Calculated properties

r2SCAN run on Nb2PdSn in P21/m finished: absorption of a small sphere in water (400 to 700 nm) = 13 μm²/μm³, absorption of a small sphere in water (700 to 1350 nm) = 3.6 μm²/μm³
r2SCAN run on IrPt₂Cu in Cmmm, No. 65 finished: interband ε2 (3 eV) = 14, interband ε2 (5 eV) = 5.5
r2SCAN run on V₅SiC₂ in I4/mcm, No. 140 finished: unscreened plasma energy of free electrons = 3.38 eV, least unscreened plasma energy over polarisations = 3.13 eV, sunlight absorbed by an opaque piece = 42 %, daylight through a 10 nm film = 21 %, mean interband ε2 from 800 to 2500 nm = 43
r2SCAN run on MgCu2-type SrAl₂ finished: absorption of a small sphere in water (400 to 700 nm) = 19 μm²/μm³, absorption of a small sphere in water (700 to 1350 nm) = 5.2 μm²/μm³
r2SCAN run on Sc₄NbCo₅ in P4/mmm, No. 123 finished: shear modulus = 67.3 GPa, Young's modulus = 169 GPa, Poisson ratio = 0.25, density = 6.11 g/cm³, hydrostatic bulk modulus = 114 GPa, universal anisotropy index = 0.01
r2SCAN run on Mg5Zn2Al in P63/mmc finished: states at the Fermi level = 0.29 per eV per atom
r2SCAN run on CuSc₂B₄O₁₀ in P2₁/c, No. 14 finished: volume = 8.4 Å³/atom
r2SCAN run on V4FeRu5 in P4/mmm finished: states at the Fermi level = 0.89 per eV per atom
r2SCAN run on Mg₂Rh₂In₃ in C2/m, No. 12 finished: mean Bader basin volume (Mg) = 7.0 Å³, mean Bader basin volume (Rh) = 27.5 Å³, mean Bader basin volume (In) = 22.8 Å³
r2SCAN run on Ba₂CaCuGa₂F₁₄ in C2/c, No. 15 finished: effective density of valence states at 300 K = 1.4e+21 per cm³, distance to the next valence band of its spin = 0.00 eV, distance to the valence top of the other spin = 0.79 eV
r2SCAN run on Y3IrSn in Cmcm finished: absorption of a small sphere in water (400 to 700 nm) = 18 μm²/μm³, absorption of a small sphere in water (700 to 1350 nm) = 6.1 μm²/μm³
r2SCAN run on Y₂Ni₄ZnGe₃ in P4̄m2, No. 115 finished: resistivity times mean free path along worst axis = 21.8 ×10⁻¹⁶ Ω m²
r²SCAN+rVV10 run on C₁₁H₁₄N₂O₅ in P1̄, No. 2 finished: formation energy = -0.23 eV/atom
r2SCAN run on LaCuIn in P6̄2m, No. 189 finished: elastic constant (C11) = 97.8 GPa, elastic constant (C12) = 36.6 GPa, elastic constant (C13) = 58.1 GPa, elastic constant (C33) = 103 GPa, elastic constant (C44) = 41.5 GPa
r2SCAN run on TlPO₃ in P4̄2₁c, No. 114 finished: gap slope with pressure = 1.7 meV/GPa, calculated gap slope with log volume = -0.05 eV, calculated least direct gap slope with log volume = -0.21 eV, hydrostatic bulk modulus = 27.6 GPa
r2SCAN run on ScHf2NbC4 in P2/m finished: elastic constant (C46) = 8.6 GPa
r²SCAN+U run on Ca2FeWO6 in P-1 finished: mean Bader basin volume (Ca) = 11.8 Å³, mean Bader basin volume (Fe) = 9.2 Å³, mean Bader basin volume (W) = 8.4 Å³, mean Bader basin volume (O) = 13.0 Å³
r2SCAN run on Eu₂DyNbO₆ in I4/m, No. 87 finished: electron mass (in the ab plane) = 1.6 m_e, electron mass (along c) = 0.89 m_e
r2SCAN run on MoRu₃ in Pmmn, No. 59 finished: formation energy = -0.04 eV/atom
r2SCAN run on Tl₃B₃Se₁₀ in P1̄, No. 2 finished: electron mass (at 14° from [1−11]) = 0.59 m_e, electron mass (at 10° from a) = 1.2 m_e, electron mass (at 25° from [011]) = 2.3 m_e
r2SCAN run on Li2Sc2Pd2PbSn in P-4m2 finished: mean electron effective mass = 0.87 m_e
r2SCAN run on GdRhZn in Pnma, No. 62 finished: volume = 18.9 Å³/atom
r2SCAN run on ScPt2Au in I-4m2 finished: states at the Fermi level per eV per atom of its element (Sc 3d) = 0.34, states at the Fermi level per eV per atom of its element (Pt 5d) = 0.14, states at the Fermi level per eV per atom of its element (Au 5d) = 0.040
r²SCAN+rVV10 run on La₄Bi₂SbN₂ in C2/m, No. 12 finished: electrons per atom (filled shells, N 2p) = 3.8, band centre from the Fermi level (filled shells, N 2p) = -2.34 eV